Compound	Space group	Method	Electron effective mass for density of states calculations [m₀]	Conduction band effective density of states Nc at 300 K [cm^-3]	Energy separation to the next conduction band of the same spin [eV]	Hole effective mass mh* [m₀]	Hole DOS effective mass [m₀]	Effective density of states in the valence band at 300 K [cm^-3]
Rb2ZnPu3O12	R-3m	r²SCAN	12	9.9e+20	0.00	15	8.2	5.9e+20